Calculated properties

When Li1 Mn2 Si2 Te6 [#163] is calculated with the study of a magnetic slab (r²SCAN), the theoretical surface band gap in the insulating spin channel is 1.09 eV.